Within r²SCAN + Boltzmann transport with a constant mean free path, ScAg4 (I4/m) (r2SCAN structure) (remark: this method missed its lab check) is found to have a nH(295 K) from the magnitude of the mean Hall coefficient of 2.35 ×10²² cm⁻³ and a μH/λ at 295 K (mean free path λ in nm) of 1.64 cm2/V·s.
Mo2Ni6P3 (Pmmn, orthorhombic) (r²SCAN geometry, a < c < b setting) was studied in HSE06 + Boltzmann transport with a constant mean free path (remark: the same calculation in r2SCAN missed its lab check), where its nH(295 K) from the magnitude of the mean Hall coefficient equals 1.09 ×10²² cm⁻³ and its μH/λ at 295 K (mean free path λ in nm) equals 2.67 cm2/V·s.